Calculated properties

Task: estimate the r²SCAN result for UNiAs (space group P63/mmc).
Answer: E_compound − E_competing phases 2 meV per atom

Q: What does HSE give for NaKSO4 (space group Cc, monoclinic)?
A: The E_compound − E_competing phases is 14 meV per atom.

Q: What does r²SCAN give for GaMn2La2Ge3 (space group I-4m2, tetragonal)?
A: The E_compound − E_competing phases is 14 meV per atom and the density of states at the Fermi energy is 0.36 per eV per atom.